Computed values

Compound; System; Theory; Remark; Result
(111)-oriented CoSi2 with a bare surface ending in the atomic planes Si, Co, Si; N atom (bonded to 2 C and Si, and to Si of the surface) of intact adsorbed SiH3(NMe2), coverage 0.91 per nm²; r2SCAN+rVV10; at best metastable, as a reacted form is lower; "minimum N–C bond length 1.49 Å; longest N-C bond distance 1.50 Å; nitrogen–silicon bond length 1.82 Å; adsorbate–surface N–Si bond length 2.01 Å; height relative to the topmost heavy atom of the surface before adsorption 2.1 Å"
bare (110)-oriented tungsten surface; "N atom (bonded to 2 C and Sn; one of 2 alike) of intact adsorbed Sn(NMe2)4, coverage 0.88 per nm²"; r2SCAN+rVV10; at best metastable, as a reacted form is lower; "minimum N–C bond length 1.44 Å; longest N-C bond distance 1.45 Å; nitrogen–tin bond length 2.07 Å; height relative to the topmost heavy atom of the surface before adsorption 4.0 Å"
bare Cu(111); "N atom (in C6H18N3Sn; bonded to 2 C and Sn; one of 2 alike) of reacted Sn(NMe2)4 (split into C6H18N3Sn (on Cu) and C2H6N (on Cu)), coverage 0.67 per nm²"; r2SCAN+rVV10; other products may be lower; "minimum N–C bond length 1.44 Å; longest N-C bond distance 1.45 Å; nitrogen–tin bond length 2.05 Å; height relative to the topmost heavy atom of the surface before adsorption 3.6 Å"